Q: What does MS0 give for a neutral oxygen vacancy (next to 1 Hf and 2 Ti) in Hf2TiGeO8 (P2/m, no. 10) (24 atoms per supercell)?
A: The theoretical maximum gap around the Fermi energy is 1.974 eV and the theoretical ε(lowest unoccupied) − ε(highest occupied) is 0.048 eV.

Q: What does DFT (PBEsol) give for a neutral oxygen vacancy (site 6 of 9) in La2Y3LuO9 (P3m1, no. 156) (45 atoms per supercell)?
A: The theoretical maximum gap around the Fermi energy is 2.755 eV and the theoretical ε(lowest unoccupied) − ε(highest occupied) is 0.915 eV.

Task: estimate the RS-DDH result for a tin-on-phosphorus substitution in LiZnPO4 (I-4, no. 82) (on 1 of 5 sublattice sites) (remark: doubtful: the run may have ended in a false, metastable or unconverged electronic or spin state).
Answer: theoretical maximum gap around the Fermi energy 4.473 eV and theoretical ε(lowest unoccupied) − ε(highest occupied) 0.000 eV

Task: estimate the HISS result for a mercury-on-zinc substitution in MgCdZnSe3 (Cm, no. 8) (on 1 of 6 sublattice sites).
Answer: theoretical maximum gap around the Fermi energy 2.627 eV and theoretical ε(lowest unoccupied) − ε(highest occupied) 2.627 eV

Q: What does hybrid DFT (HSE06) give for a selenium-on-tellurium substitution in Na3TeF (R-3m, no. 166) (on 1 of 7 sublattice sites)?
A: The theoretical maximum gap around the Fermi energy is 3.214 eV and the theoretical ε(lowest unoccupied) − ε(highest occupied) is 3.214 eV.

Q: What does hybrid DFT (HSE06) give for a neutral arsenic-on-aluminum antisite (site 1 of 2) in Ga3Al4As7 (Imm2, no. 44) (28 atoms per supercell)?
A: The theoretical maximum gap around the Fermi energy is 0.671 eV and the theoretical ε(lowest unoccupied) − ε(highest occupied) is 0.671 eV.

Q: What does hybrid DFT (HSE06) give for KMgTlSiTe4 (I222, no. 23)?
A: The theoretical maximum gap around the Fermi energy is 2.368 eV and the theoretical ε(lowest unoccupied) − ε(highest occupied) is 2.368 eV.

Q: What does DFT (PBEsol) give for a phosphorus-on-sulfur substitution (3-fold site) in NaH2S2O4 (C2, no. 5) (on 1 of 8 sublattice sites)?
A: The theoretical maximum gap around the Fermi energy is 2.768 eV and the theoretical ε(lowest unoccupied) − ε(highest occupied) is 0.542 eV.

Task: estimate the hybrid DFT (HSE06) result for a tin-on-gallium substitution in In2GaAlN4 (P-42m, no. 111) (on 1 of 4 sublattice sites).
Answer: theoretical maximum gap around the Fermi energy 1.499 eV and theoretical ε(lowest unoccupied) − ε(highest occupied) 0.000 eV

Q: What does B3LYP give for a neutral calcium-on-indium antisite in Ca2OsInO6 (P2_1/c, no. 14) (40 atoms per supercell) (remark: not the ground state; doubtful: the run may have ended in a false, metastable or unconverged electronic or spin state)?
A: The theoretical maximum gap around the Fermi energy is 1.088 eV, the theoretical ε(lowest unoccupied) − ε(highest occupied) is 0.000 eV and the maximum site-projected spin moment is 1.578 Bohr magnetons.

Q: What does r2SCAN+D3(BJ)-ATM give for a chlorine-on-oxygen substitution in Rb3IrO4 (I4/mmm, no. 139) (dopant: Cl, 6.25%)?
A: The theoretical maximum gap around the Fermi energy is 0.243 eV and the theoretical ε(lowest unoccupied) − ε(highest occupied) is 0.000 eV.

Task: estimate the DFT (PBEsol) result for a cadmium-on-iron substitution in LiFeSn2O6 (C2/c, no. 15) (on 1 of 4 sublattice sites) (remark: not the ground state; doubtful: the cell isn't fully relaxed).
Answer: theoretical maximum gap around the Fermi energy 0.309 eV and theoretical ε(lowest unoccupied) − ε(highest occupied) 0.026 eV

Task: estimate the r2SCAN+rVV10 result for MgPt3O6 (Cmmm).
Answer: theoretical maximum gap around the Fermi energy 0.564 eV and theoretical ε(lowest unoccupied) − ε(highest occupied) 0.564 eV

Task: estimate the HLE16 result for a neutral S vacancy (site 4 of 4) in Zn2SSe (Pm) (32-atom cell).
Answer: theoretical maximum gap around the Fermi energy 2.194 eV and theoretical ε(lowest unoccupied) − ε(highest occupied) 2.194 eV

Task: estimate the hybrid DFT (HSE06) result for a neutral F vacancy (site 3 of 3) in a sheet of MgSb2F8 (33-atom cell).
Answer: theoretical maximum gap around the Fermi energy 2.482 eV, theoretical ε(lowest unoccupied) − ε(highest occupied) 1.985 eV, net spin magnetization integrated over the cell 1 Bohr magnetons and maximum site-projected spin moment 0.119 Bohr magnetons

Task: estimate the hybrid DFT (HSE06) result for InAl2As3 (P3m1, no. 156).
Answer: theoretical maximum gap around the Fermi energy 1.643 eV and theoretical ε(lowest unoccupied) − ε(highest occupied) 1.643 eV